Simulation summary

Formula & System & Functional & Remark & Thermodynamic threshold energy at 0 K [eV] \\
\hline
the gas-phase dissociative ionization e⁻ + SnMe3(O2CH) → SnMe3 + O2CH⁺ (rearranged) + 2 e⁻ & - & r2SCAN-D4//ωB97X-D3(BJ) & not checked against measurements & 11.74 \\
the gas-phase dissociative ionization e⁻ + AlEtCl2 → AlEtCl + Cl⁺ + 2 e⁻ & - & PBE0-D3(BJ)//ωB97X-D3(BJ) & not checked against measurements & 17.94 \\
dissociative (e,2e) reaction of gas-phase TeHF leading to neutral TeH and the F⁺ ion & - & CCSD(T)//ωB97X-D3(BJ) & not checked against measurements & 20.73 \\
electron-impact cracking of GeOF2 gas to GeOF⁺ + F + 2e⁻ & - & ωB97M-V//ωB97X-D3(BJ) & not checked against measurements & 14.79 \\
dissociative electron attachment to gas-phase MoF5Cl yielding MoF4Cl⁻ + F & - & PBE0-D3(BJ)//ωB97X-D3(BJ) & not checked against measurements & -0.20 \\
gas-phase dissociative ionization e⁻ + EtCOMe → CH3CO + C2H5⁺ + 2 e⁻ & parent molecule: 2-butanone & ωB97M-V//ωB97X-D3(BJ) & - & 11.52 \\
dissociative (e,2e) reaction of gas-phase VO(NH2)2 leading to neutral V(NH2)2 and the O⁺ ion & - & r2SCAN-D4//ωB97X-D3(BJ) & not checked against measurements & 20.70 \\
electron-impact cracking of MnF4 gas to MnF3⁺ + F + 2e⁻ & - & B2GP-PLYP-D3(BJ)//ωB97X-D3(BJ) & not checked against measurements & 14.01 \\
gas-phase dissociative electron attachment e⁻ + BF3(PMe3) → BF2(PMe3)⁻ (as loosely held pieces) + F & - & r2SCAN-D4//ωB97X-D3(BJ) & not checked against measurements & 6.68 \\
gas-phase dissociative ionization e⁻ + BH2(vinyl) → BH(vinyl) + H⁺ + 2 e⁻ & - & PBE0-D3(BJ)//ωB97X-D3(BJ) & not checked against measurements & 17.79 \\
electron-impact cracking of GeH(OH)2 gas to Ge(OH)2⁺ + H + 2e⁻ & - & PBE0-D3(BJ)//ωB97X-D3(BJ) & not checked against measurements & 10.68 \\
the gas-phase dissociative electron attachment e⁻ + Si(NH2)(NMe2) → Si(NH2) + NMe2⁻ & - & B2GP-PLYP-D3(BJ)//ωB97X-D3(BJ) & not checked against measurements & 3.28 \\
the gas-phase dissociative ionization e⁻ + MnH(CO)3 → Mn(CO)3 + H⁺ + 2 e⁻ & - & B2GP-PLYP-D3(BJ)//ωB97X-D3(BJ) & not checked against measurements; a ground state's spin is unsure; spin-contaminated & 16.24 \\
gas-phase dissociative electron attachment e⁻ + AlMe2Ph → AlMe2⁻ + Ph & - & r2SCAN-D4//ωB97X-D3(BJ) & not checked against measurements & 2.99 \\
the gas-phase dissociative ionization e⁻ + GaMe2(OSiMe3) → GaMe(OSiMe3) + CH3⁺ + 2 e⁻ & - & r2SCAN-D4//ωB97X-D3(BJ) & not checked against measurements & 13.06 \\
gas-phase dissociative electron attachment e⁻ + Ru(EtCp)Me(CO) → RuMe(CO) + EtCp⁻ & - & r2SCAN-D4//ωB97X-D3(BJ) & not checked against measurements & 2.07 \\
the gas-phase dissociative electron attachment e⁻ + Ti(OiPr) → Ti + OiPr⁻ & - & r2SCAN-D4//ωB97X-D3(BJ) & not checked against measurements; a ground state's spin is unsure & 2.95 \\
dissociative electron attachment to gas-phase NbF2Cl yielding NbF2⁻ + Cl & - & B2GP-PLYP-D3(BJ)//ωB97X-D3(BJ) & not checked against measurements & 3.37 \\
e + AlH(C2H3) → AlH⁻ + C2H3 (dissociative attachment, gas phase) & - & PBE0-D3(BJ)//ωB97X-D3(BJ) & not checked against measurements & 2.09 \\
electron-attachment-induced cleavage of vapor-phase NbH5 into neutral NbH4 and the atomic hydrogen anion & - & CCSD(T)//ωB97X-D3(BJ) & not checked against measurements & 1.67 \\
gas-phase dissociative ionization e⁻ + Ta(NtBu)(NH2)3 → Ta(NH2)3 + NtBu⁺ (rearranged) + 2 e⁻ & - & ωB97M-V//ωB97X-D3(BJ) & not checked against measurements & 12.05 \\
the gas-phase dissociative ionization e⁻ + HfF2(NH2) → HfF(NH2)⁺ + F + 2 e⁻ & - & r2SCAN-D4//ωB97X-D3(BJ) & not checked against measurements & 13.70 \\
the gas-phase dissociative electron attachment e⁻ + Ge(SiCl3)Cl3 → GeCl3⁻ + SiCl3 & - & r2SCAN-D4//ωB97X-D3(BJ) & not checked against measurements & -1.04 \\
electron-attachment-induced cleavage of vapor-phase InCl2I into neutral InCl2 and the atomic iodine anion & - & ωB97M-V//ωB97X-D3(BJ) & not checked against measurements & -0.36 \\
gas-phase dissociative electron attachment e⁻ + TeH(NHMe) → Te(NHMe)⁻ + H & - & ωB97M-V//ωB97X-D3(BJ) & not checked against measurements & 0.99 \\
the gas-phase dissociative ionization e⁻ + AlMe2(iBu) → AlMe(iBu) + CH3⁺ + 2 e⁻ & - & B2GP-PLYP-D3(BJ)//ωB97X-D3(BJ) & not checked against measurements & 13.22 \\
the gas-phase dissociative electron attachment e⁻ + Mo(CO)5(PH3) → Mo(CO)4(PH3)⁻ + CO & - & ωB97M-V//ωB97X-D3(BJ) & not checked against measurements & 0.18 \\
gas-phase ion-pair formation e⁻ + SiF3(NMe2) → SiF2(NMe2)⁺ + F⁻ + e⁻ & - & B2GP-PLYP-D3(BJ)//ωB97X-D3(BJ) & not checked against measurements & 10.61 \\
gas-phase ion-pair formation e⁻ + B(CH2SiMe3)Cl2 → B(CH2SiMe3)Cl⁺ + Cl⁻ + e⁻ & - & ωB97M-V//ωB97X-D3(BJ) & not checked against measurements & 7.64 \\
EI fragmentation pathway PbBr + e⁻ → Pb⁺ + Br + 2e⁻ (gas phase) & - & r2SCAN-D4//ωB97X-D3(BJ) & not checked against measurements & 10.04 \\
formation of the SiCl3⁺ fragment ion via e⁻ + Si(SiCl3) → Si + SiCl3⁺ + 2e⁻ in the gas phase & - & PBE0-D3(BJ)//ωB97X-D3(BJ) & not checked against measurements & 10.75 \\
gas-phase ion-pair formation e⁻ + AlH(OMe) → Al(OMe)⁺ + H⁻ + e⁻ & - & B2GP-PLYP-D3(BJ)//ωB97X-D3(BJ) & not checked against measurements & 9.52 \\